With DFT (r2SCAN), we obtain for C on O's site with added H near the interface of amorphous HfO2 on amorphous InGa3Zn2O8 (1.9 Å into the amorphous InGa3Zn2O8 from interface 1) (remark: one site in one model; one charge is only metastable; the glass itself may hold the carrier; the passivant doesn't stay bonded at the defect; includes a wider rearrangement of the stack; its depth differs with its charge; the same calculation in HSE06 missed its lab check) a (+5/-1) charge transition level above the a-InGa₃Zn₂O₈ VBM of 2.28 eV. Calculations on C on O's site with added H near the interface of amorphous Al2O3 on amorphous InGa3Zn2O8 (1.0 Å into the amorphous InGa3Zn2O8 from interface 1) with DFT (r2SCAN) (remark: one site in one model; one charge is only metastable; the passivant doesn't stay bonded at the defect; includes a wider rearrangement of the stack; an unsure charge correction; its depth differs with its charge; the same calculation in HSE06 missed its lab check) yield a (+7/+6) charge transition level above the a-InGa₃Zn₂O₈ VBM of 3.63 eV.